| crystal | symmetry | theory | result |
|---|---|---|---|
| monoclinic NaSbP2S6 | P2_1 | r²SCAN+rVV10 | ΔEf -0.5 eV per atom |
| hexagonal TlNbSe2 | P-6m2 | r²SCAN, from the optical spectrum | free-carrier plasma frequency ωp 1.65 eV |